DFT results

With RPBE, we obtain for beryllium aluminium oxide [Fd-3m, No. 227] (compare: structure) an electronic band gap from the Hammer–Hansen–Nørskov (RPBE) functional of 6.24 eV. As measured, BeAl2O4 (chrysoberyl, Pnma) has a band gap of 9.0 eV (single crystal).
Calculations on Ba₃FeTiN₄ [C2/c, No. 15] (compare: mixture) with RPBE yield an electronic band gap from the Hammer–Hansen–Nørskov (RPBE) functional of 0.73 eV.